r2SCAN meta-GGA gives SrRhGa2 in Cmcm a real part of the dielectric function at 633 nm of -7.7 and an imaginary part of the dielectric constant at a wavelength of 633 nm of 9.8.
r2SCAN meta-GGA predicts that SrCaPdAg intermetallic in F4̄3m, no. 216 has a real part of the dielectric function at 633 nm of -11 and an imaginary part of the dielectric constant at a wavelength of 633 nm of 11.
r2SCAN meta-GGA gives La₂IrPd₃Ga₄ intermetallic in P4̄m2, no. 115 a real part of the dielectric function at 633 nm of -4.7 and an imaginary part of the dielectric constant at a wavelength of 633 nm of 16.
r2SCAN meta-GGA predicts that Sc₄P₂SeS in I4̄m2, no. 119 has a real part of the dielectric function at 633 nm of 4.5 and an imaginary part of the dielectric constant at a wavelength of 633 nm of 4.1.